Task: estimate the r2SCAN meta-GGA result for Cs2Pd2PtSe4 (Fmmm).
Answer: calculated energy band gap 1.25 eV

Task: estimate the r2SCAN meta-GGA result for iridium (I4/mmm).
Answer: N(E) within ~0.2 eV of EF 1.079 states/eV per atom and average band velocity magnitude at EF 7.209 10⁵ m/s

Q: What does G0W0+BSE give for magnesium metasilicate (P21/m)?
A: The electron–hole binding energy of the lowest direct excitonic state is 0.985 eV, the lowest bright exciton energy is 7.325 eV and the 589 nm refractive index with excitonic contributions included is 1.572.
Measurements on MgSiO3 (clinoenstatite, P21/c) find a refractive index of 1.654 (at 589 nm).

Q: What does HSE06 hybrid DFT give for BrH2ISr2 (P4mm)?
A: The elastic Debye temperature θD is 199.5 K.